First-principles data

Q: What does PBEsol, at 300 K with vibrations give for Co2Pt8Be7Ga3 (Pmmm)?
A: The PBEsol volume at room temperature including vibrational effects is 11.91 Å^3/atom.